First-principles data

r2SCAN+rVV10 on rescaled r2SCAN geometries gives bromine trapped by the nitrogen vacancy in HfN (space group Fm-3m, cubic) (remark: not checked against measurements; the small cell strains the interstitial, raising its energy) a base-10 logarithm of the number of vacancies per host atom needed to bind half of the bromine atoms at 100 °C of -78.0, a base-10 logarithm of the number of vacancies per host atom needed to bind half of the bromine atoms at 400 °C of -43.0 and a base-10 logarithm of the number of vacancies per host atom needed to bind half of the bromine atoms at 800 °C of -26.8.